Within HSE06, Cl_Se in AgCuCdSnSe4 (space group I-4, No. 82) (1/20 substitution) (remark: doubtful: it includes the strain energy of another functional's geometry) is found to have an energy of substitution of 0.46 eV.

Cs_K in KNa4I5 (space group Immm, No. 71) (1/5 substitution) was studied in r²SCAN+SOC (remark: doubtful: it includes the strain energy of another functional's geometry), where its energy of substitution equals 0.29 eV.

P_Te in CaGeTe2 (space group R-3m, No. 166) (1/14 substitution) was studied in PBEsol, where its energy of substitution equals 1.28 eV.

Within HSE06, Zn substituting for Cu (next to 1 Co, 1 Cu and 6 Sn) in CoAu2Cu3Sn6 (space group P3m1) (1 in 9) (remark: doubtful: it includes the strain energy of another functional's geometry) is found to have an energy of substitution of -0.02 eV.

Cs substituting for K (site 3 of 3) in K3NaZn2Sn2 (space group Pm) (1 in 12) was studied in PET-OMat-S (machine-learned potential), where its energy of substitution equals 0.13 eV.

Within rVV10, Mg_Si in orthorhombic SiSe2 (space group Ibam, No. 72) (1/12 substitution) (remark: doubtful) is found to have an energy of substitution of 0.40 eV.

Co_Mn in CuMn2S4 (space group I41/amd, No. 141) (1/8 substitution) was studied in MACE-MPA-0 (machine-learned potential), where its energy of substitution equals 0.46 eV.

Sn substituting for Si in Pt3Si (space group Pnma) (1 in 8) was studied in optB88-vdW (remark: doubtful: it includes the strain energy of another functional's geometry), where its energy of substitution equals 1.57 eV.

Within vdW-DF2, Zn_In (site 1 of 3) in Au4In7Bi (space group P-43m, No. 215) (1/14 substitution) (remark: doubtful: it includes the strain energy of another functional's geometry) is found to have an energy of substitution of 0.10 eV.

Within BEEF-vdW, Pt_Ir (site 1 of 2) in BaIr (space group P63/mmc, No. 194) (1/16 substitution) (remark: doubtful: it includes the strain energy of another functional's geometry) is found to have an energy of substitution of -1.09 eV.

Within vdW-DF2, B_Al (site 2 of 3) in InAl3P4 (space group Pm, No. 6) (1/12 substitution) (remark: doubtful: it includes the strain energy of another functional's geometry) is found to have an energy of substitution of 2.22 eV.

Within r²SCAN+rVV10, Zn_S in β-GaS (1/16 substitution) is found to have an energy of substitution of 3.93 eV.